Computed values

We ran r²SCAN on BaGa₄O₈Sr [Imm2, No. 44] and found that its elastic constant (C44) is 41.7 GPa, its elastic constant (C55) is 36.6 GPa and its elastic constant (C66) is 42.8 GPa.
We ran r2SCAN+rVV10 and r2SCAN on InGaAlSb3 [Imm2] and found that its elastic constant (C11) is 96.4 GPa, its elastic constant (C12) is 21.9 GPa, its elastic constant (C13) is 39.1 GPa, its elastic constant (C22) is 97.1 GPa, its elastic constant (C23) is 40.1 GPa and its elastic constant (C33) is 79.9 GPa.
We ran r²SCAN on GeLi₂S₄Sr [I-42m, No. 121] and found that its elastic constant (C11) is 88.3 GPa, its elastic constant (C12) is 28.6 GPa, its elastic constant (C13) is 30.6 GPa, its elastic constant (C33) is 56.4 GPa, its elastic constant (C44) is 27.0 GPa and its elastic constant (C66) is 29.0 GPa.
When Na₂S₄O₆·2H₂O [C2, No. 5] is calculated with r²SCAN, the elastic constant (C46) is 0.7 GPa.
When BaAg2GeS4 [I222] is calculated with r²SCAN, the elastic constant (C11) is 104 GPa, the elastic constant (C12) is 42.7 GPa, the elastic constant (C13) is 34.0 GPa, the elastic constant (C22) is 49.9 GPa, the elastic constant (C23) is 25.4 GPa and the elastic constant (C33) is 54.7 GPa.
When Cu3NbSeS3 [R3m] is calculated with r²SCAN, the elastic constant (C11) is 74.2 GPa, the elastic constant (C12) is 21.1 GPa, the elastic constant (C13) is 29.5 GPa, the elastic constant (C33) is 72.3 GPa, the elastic constant (C44) is 34.5 GPa and the elastic constant (C14) is 8.8 GPa.
When MgHgS2 [Cm] is calculated with r²SCAN, the elastic constant (C11) is 92.8 GPa, the elastic constant (C12) is 40.0 GPa, the elastic constant (C13) is 44.1 GPa, the elastic constant (C22) is 89.2 GPa, the elastic constant (C23) is 49.5 GPa and the elastic constant (C33) is 79.3 GPa.
When lanthanum chromium borate [R32, No. 155] is calculated with r2SCAN+U and HSE06, the elastic constant (C11) is 362 GPa, the elastic constant (C12) is 176 GPa, the elastic constant (C13) is 119 GPa, the elastic constant (C33) is 209 GPa, the elastic constant (C44) is 68.0 GPa and the elastic constant (C14) is 40.0 GPa.
We ran r2SCAN+U and HSE06 on AlMnO₈W₂ [Pc, No. 7] and found that its elastic constant (C46) is 4.7 GPa.
When Ag₂BaSe₂SiTe₂ [C2, No. 5] is calculated with r2SCAN+rVV10 and r2SCAN, the elastic constant (C11) is 63.6 GPa, the elastic constant (C12) is 20.1 GPa, the elastic constant (C13) is 24.7 GPa, the elastic constant (C22) is 44.2 GPa, the elastic constant (C23) is 25.7 GPa and the elastic constant (C33) is 72.5 GPa.
When Na₆P₄Pb₃S₁₆ [R3m, No. 160] is calculated with r²SCAN, the elastic constant (C11) is 46.4 GPa, the elastic constant (C12) is 17.6 GPa, the elastic constant (C13) is 13.7 GPa, the elastic constant (C33) is 41.3 GPa, the elastic constant (C44) is 13.5 GPa and the elastic constant (C14) is -2.0 GPa.
We ran r2SCAN+rVV10 and r2SCAN on AsGaGeSe [P3m1, No. 156] and found that its elastic constant (C11) is 118 GPa, its elastic constant (C12) is 26.8 GPa, its elastic constant (C13) is 14.1 GPa, its elastic constant (C33) is 26.3 GPa, its elastic constant (C44) is 10.8 GPa and its elastic constant (C14) is -6.2 GPa.
When Mg4SiS6 [Cc] is calculated with r²SCAN, the elastic constant (C44) is 22.7 GPa, the elastic constant (C55) is 22.2 GPa, the elastic constant (C66) is 22.5 GPa, the elastic constant (C15) is -3.4 GPa, the elastic constant (C25) is 0.2 GPa and the elastic constant (C35) is 0.7 GPa.
We ran r²SCAN on Zr2TiSnO8 [P2] and found that its elastic constant (C44) is 59.7 GPa, its elastic constant (C55) is 104 GPa, its elastic constant (C66) is 87.1 GPa, its elastic constant (C15) is 0.3 GPa, its elastic constant (C25) is -11.5 GPa and its elastic constant (C35) is -0.3 GPa.
When Ba₂O₅Te₂ [Pm, No. 6] is calculated with r²SCAN, the elastic constant (C44) is 14.8 GPa, the elastic constant (C55) is 14.8 GPa, the elastic constant (C66) is 19.4 GPa, the elastic constant (C15) is 3.4 GPa, the elastic constant (C25) is 0.1 GPa and the elastic constant (C35) is 4.0 GPa.
When Cu2Al2Te3Se [C2] is calculated with r2SCAN+rVV10 and r2SCAN, the elastic constant (C46) is 0.2 GPa.
We ran r2SCAN and PBEsol+U on ScIn2CrS6 [R3] and found that its elastic constant (C15) is -0.3 GPa.
We ran r2SCAN+rVV10 and r2SCAN on C₂H₃InO₅ [I-42d, No. 122] and found that its elastic constant (C11) is 65.0 GPa, its elastic constant (C12) is 17.0 GPa, its elastic constant (C13) is 30.7 GPa, its elastic constant (C33) is 73.9 GPa, its elastic constant (C44) is 14.2 GPa and its elastic constant (C66) is 1.6 GPa.
We ran r2SCAN+rVV10 and r2SCAN on Ag₂BaS₂Se₂Sn [C2, No. 5] and found that its elastic constant (C46) is -2.6 GPa.
When CaHMnO₅Si [P2₁2₁2₁, No. 19] is calculated with r2SCAN+U and HSE06, the elastic constant (C11) is 208 GPa, the elastic constant (C12) is 46.5 GPa, the elastic constant (C13) is 84.2 GPa, the elastic constant (C22) is 178 GPa, the elastic constant (C23) is 89.6 GPa and the elastic constant (C33) is 227 GPa.
We ran r²SCAN on F₁₃Sb₄Tl [I-4, No. 82] and found that its elastic constant (C11) is 32.2 GPa, its elastic constant (C12) is 12.5 GPa, its elastic constant (C13) is 16.9 GPa, its elastic constant (C33) is 50.9 GPa, its elastic constant (C44) is 10.0 GPa and its elastic constant (C66) is 7.8 GPa.
We ran r2SCAN+rVV10 and r2SCAN on YInGeS4 [P21] and found that its elastic constant (C44) is 12.0 GPa, its elastic constant (C55) is 14.2 GPa, its elastic constant (C66) is 17.2 GPa, its elastic constant (C15) is -10.4 GPa, its elastic constant (C25) is 1.9 GPa and its elastic constant (C35) is 1.6 GPa.
We ran r2SCAN+rVV10 and r2SCAN on Cd₂SeTe [I-42d, No. 122] and found that its elastic constant (C11) is 58.7 GPa, its elastic constant (C12) is 42.8 GPa, its elastic constant (C13) is 43.0 GPa, its elastic constant (C33) is 58.9 GPa, its elastic constant (C44) is 20.7 GPa and its elastic constant (C66) is 20.1 GPa.
We ran r2SCAN+rVV10 and r2SCAN on As₂BaCaZn [Cmc2₁, No. 36] and found that its elastic constant (C44) is 24.0 GPa, its elastic constant (C55) is 34.8 GPa and its elastic constant (C66) is 47.3 GPa.
When BiGaTe [Cm] is calculated with r2SCAN+rVV10 and r2SCAN, the elastic constant (C11) is 28.3 GPa, the elastic constant (C12) is 8.5 GPa, the elastic constant (C13) is 13.5 GPa, the elastic constant (C22) is 66.7 GPa, the elastic constant (C23) is 15.8 GPa and the elastic constant (C33) is 39.2 GPa.
We ran r²SCAN on GaInS₂Se₂Zn [C2, No. 5] and found that its elastic constant (C46) is 0.3 GPa.
We ran r2SCAN+U and HSE06 on MgO₈V₄ [Pm, No. 6] and found that its elastic constant (C46) is -4.3 GPa.
When In2AlAsSe3 [Cm] is calculated with r2SCAN+rVV10 and r2SCAN, the elastic constant (C44) is 28.6 GPa, the elastic constant (C55) is 16.3 GPa, the elastic constant (C66) is 12.0 GPa, the elastic constant (C15) is -2.8 GPa, the elastic constant (C25) is 3.8 GPa and the elastic constant (C35) is -9.2 GPa.
We ran r²SCAN on CaO₆Sc₂Ti [R3, No. 146] and found that its elastic constant (C15) is 14.3 GPa.
When PSb₃Sn₂Zn₂ [C2, No. 5] is calculated with r2SCAN+rVV10 and r2SCAN, the elastic constant (C46) is 0.0 GPa.
When AsFO [P2₁, No. 4] is calculated with r2SCAN+rVV10 and r2SCAN, the elastic constant (C46) is -5.1 GPa.
We ran r²SCAN on Ag₂HgS₃SeSi [Cm, No. 8] and found that its elastic constant (C11) is 93.9 GPa, its elastic constant (C12) is 36.5 GPa, its elastic constant (C13) is 51.4 GPa, its elastic constant (C22) is 68.6 GPa, its elastic constant (C23) is 42.2 GPa and its elastic constant (C33) is 69.2 GPa.